Calculated properties

Crystal, Space group, measured, Functional, Heat of formation [eV atom⁻¹]
SnInPd3S2, No. 166, -, DFT (r2SCAN), -0.49
Ga4BaO7, No. 15, -, r2SCAN+rVV10, -2.33
AlHg2Li2P3, No. 44, -, DFT (r2SCAN), -0.42
CuYPbTe2Se, No. 63, -, DFT (r2SCAN), -0.96
MoMgBa2N4, No. 4, -, DFT (r2SCAN), -1.04
Mo3MgSeS3, No. 2, -, DFT (r2SCAN), -0.95
vanadium pentasulfide (V2S5), No. 12, -, DFT (r2SCAN), -0.67
tin tungstate (SnWO4), No. 9, SnWO4 (phase not stated): formation enthalpy = -1163 kJ/mol (298 K), hybrid DFT (HSE06), -1.83
BeWB, No. 109, -, DFT (PBEsol), -0.28
Zn14As2S17, No. 8, -, DFT (r2SCAN), -0.82
Zn2LuLa, No. 225, -, DFT (r2SCAN), -0.31
CsSb, I41/a, -, r2SCAN+rVV10, -0.61
Sr2Ge2SeS3, Cc, -, DFT (r2SCAN), -1.37
Ga7Pt3, No. 229, -, DFT (r2SCAN), -0.56
half-Heusler BiPdLu, No. 216, -, DFT (r2SCAN), -0.96
Y2ONCl, No. 119, -, r2SCAN+D4, -2.63
PdCa2, No. 139, -, DFT (PBEsol), -0.46
ScCsI3, No. 194, -, r2SCAN+rVV10, -1.54
Hg3Se2Br2, No. 199, -, r2SCAN+rVV10, -0.44
LaZn2In2, I4/mmm, -, DFT (r2SCAN), -0.51
RhSeCl, No. 186, -, DFT (r2SCAN), -0.74
YSrSb, No. 139, -, r2SCAN+rVV10, -1.02
Rh2NaH2, No. 139, -, DFT (r2SCAN), 0.01
AgNO3·H2O, C2, -, r2SCAN+D4, -0.58
cadmium sulfide (CdS), No. 156, "CdS (α, wurtzite, P63mc): formation enthalpy = -34.5 kcal/mol (298 K)", HSE06+D3, -0.71
bismuth dioxide (BiO2), No. 136, -, DFT (r2SCAN), -1.00
ZnCs3AsO, No. 186, -, DFT (r2SCAN), -0.86
Be3Zn4Si3O12S, No. 218, -, DFT (r2SCAN), -2.52
ordered Rb1.25Na1.75LuF6, No. 4, -, DFT (r2SCAN), -3.54
dihafnium silicide (Hf2Si), No. 140, formation enthalpy = -190 kJ/mol (298 K), DFT (PBEsol), -0.80
Al6ZnLi, No. 225, -, DFT (PBEsol), -0.03
silver antimony telluride (AgSbTe2), No. 166, "AgSbTe2 (Fm-3m): formation enthalpy = -44.5 kJ/mol, or -0.115 eV/atom (298 K, EMF)", r2SCAN+rVV10, -0.10